Calculated properties

HfPt6Zn5 (Cmmm)
functional: r2SCAN
colour parameter L*: 77
CIELAB a* (+ red, − green): 0.00
b* coordinate in CIELAB colour space: 0.00
colour coordinate C* (CIELAB): 1

Ir3InAl2 (P4/mmm)
functional: r2SCAN
colour parameter L*: 73
CIELAB a* (+ red, − green): 0.00
b* coordinate in CIELAB colour space: 3
colour coordinate C* (CIELAB): 3

Mg2CuGe2 (C2/m)
functional: r2SCAN
colour parameter L*: 78
CIELAB a* (+ red, − green): 0.00
b* coordinate in CIELAB colour space: -7
colour coordinate C* (CIELAB): 7

LaNiRhGa2 (P4/nmm)
functional: r2SCAN
colour parameter L*: 81
CIELAB a* (+ red, − green): 0.00
b* coordinate in CIELAB colour space: 3
colour coordinate C* (CIELAB): 3

CuAg3 (C2/m)
functional: r2SCAN
colour parameter L*: 93
CIELAB a* (+ red, − green): 1
b* coordinate in CIELAB colour space: 15
colour coordinate C* (CIELAB): 15

Pt5InSi (P4/mmm)
functional: r2SCAN
colour parameter L*: 81
CIELAB a* (+ red, − green): 1
b* coordinate in CIELAB colour space: -1
colour coordinate C* (CIELAB): 1

BaPt2B (Ima2)
functional: r2SCAN
colour parameter L*: 72
CIELAB a* (+ red, − green): 6
b* coordinate in CIELAB colour space: 5
colour coordinate C* (CIELAB): 8

Ni8GeAs2 (C2/m)
functional: r2SCAN
colour parameter L*: 78
CIELAB a* (+ red, − green): 0.00
b* coordinate in CIELAB colour space: 8
colour coordinate C* (CIELAB): 8

LaSnS3 (Pnma)
functional: r2SCAN
colour parameter L*: 64
CIELAB a* (+ red, − green): -3
b* coordinate in CIELAB colour space: 1
colour coordinate C* (CIELAB): 3

Sc3MgAg2 (P4/mmm)
functional: r2SCAN
colour parameter L*: 75
CIELAB a* (+ red, − green): 0.00
b* coordinate in CIELAB colour space: 6
colour coordinate C* (CIELAB): 6

Sr2Rh3CuAs4 (P-4m2)
functional: r2SCAN
colour parameter L*: 74
CIELAB a* (+ red, − green): 2
b* coordinate in CIELAB colour space: 16
colour coordinate C* (CIELAB): 16

Ni2RuZnN (P4/mmm)
functional: r2SCAN
colour parameter L*: 75
CIELAB a* (+ red, − green): 1
b* coordinate in CIELAB colour space: 9
colour coordinate C* (CIELAB): 9

Hf5PtZn4 (P4/mmm)
functional: r2SCAN
colour parameter L*: 80
CIELAB a* (+ red, − green): -1
b* coordinate in CIELAB colour space: 3
colour coordinate C* (CIELAB): 3

SrNi2Sn (Pmma)
functional: r2SCAN
colour parameter L*: 78
CIELAB a* (+ red, − green): 2
b* coordinate in CIELAB colour space: 3
colour coordinate C* (CIELAB): 4

Sr2PtAuAl4 (Amm2)
functional: r2SCAN
colour parameter L*: 74
CIELAB a* (+ red, − green): 4
b* coordinate in CIELAB colour space: 3
colour coordinate C* (CIELAB): 5

YScCu (Pnma)
functional: r2SCAN
colour parameter L*: 76
CIELAB a* (+ red, − green): 3
b* coordinate in CIELAB colour space: 3
colour coordinate C* (CIELAB): 4